formula  space group  system  functional  remark  result
Co2 Fe3  C2/m  biaxial ε∥ = -2.4%, (001) plane  DFT (r2SCAN)  without LO-TO splitting  maximum zone-center phonon frequency (no LO-TO splitting) 328 1/cm
Hf2Ta2C3N  Pmmm  -  DFT (PBEsol)  -  min. optical phonon freq. at Γ (imag. as negative) 111.2 1/cm
Al1 Ga1 Sb2  P2/m  -  mBJ  -  reciprocal of the direction-averaged inverse hole effective mass 0.232 m_e
zinc silicon nitride  R3m  6 GPa  DFT-LDA  -  V/N 9.9 Å3/atom
Zr6CN5  R32  -  DFT (PBEsol)  -  ρ(300 K) 71.5 micro-ohm cm
aluminum niobate  Pnc2  -  HISS  -  calculated band-gap energy 5.63 eV
Os1 Ru1 Se4  P21/c  -  PET-OMAD-S (machine-learned potential)  -  transverse sound velocity vt of the polycrystalline aggregate 3.208 km/s; elastic-constant Debye temperature TD 408.9 K
Pt1 V6 W1  I4/mmm  -  MACE-MPA-0 (machine-learned potential)  -  bulk modulus B 238 GPa
B2 PdLi  -  -  optB88-vdW  -  calculated band-gap energy 0.00 eV
Al1 Ba2 Ga1  R3m  biaxial ε∥ = +3%, (0001) plane  hybrid DFT (HSE06)  -  E(ε) − E(0) 15.00 meV atom⁻¹; half-trace of the in-plane stress tensor (compression negative) 1.836 GPa
Sc3Y2GaN6  P3m1  -  HISS  -  calculated band-gap energy 2.82 eV
Al1 Hg2 Li1 Se4  I-4  biaxial ε∥ = +2%, (110) plane  DFT (r2SCAN)  -  V/N 26.6 Å3/atom